Simulation summary

Ni-doped (11-24)[1-100] symmetric tilt GB in hcp Ru, substituting for Ru 1.2 Å from the boundary plane, one solute atom per 0.65 nm² | r2SCAN (remark: this method missed its lab check) | ΔE_seg (bulk Ru substitutional reference, negative = exothermic segregation): -0.37 eV